First-principles data

a-SiO2 with a surface OH coverage of 4.1 per nm², reaction [C4H6O2]H* + RuO4 → [C4H6O2]ORuO2(OH)* at a full inhibitor layer of butanoic acid (bound by nPrCOOH + OH* → C4H7O2* + H2O; 3.4 per nm²), cell footprint 1.45 nm², gas pressure set to 10 Pa by transition-state theory on rev-vdW-DF2//r2SCAN+rVV10 (remark: not checked against measurements; one patch of a glass that a learned potential made; the slab has a lower form; with estimated vibrations) -> Arrhenius activation energy of the surface reaction starting from the adsorbed state at 250 °C 0.89 eV, log k (base 10, k in s⁻¹) for the surface reaction from the adsorbed state at 250 °C 3.8, common logarithm of the rate coefficient for the reverse process (per second) at 250 °C -2.2, log10 of the reactive sticking coefficient at 250 °C -8.8